First-principles data

crystal & space group & system & theory & theoretical electronic band gap [eV] \\
\hline
intermetallic V$_4$Cu & Fmmm & at 12 GPa & HISS & 0.00 \\
Cu3POSe3 & Cm & - & r2SCAN meta-GGA & 0.51 \\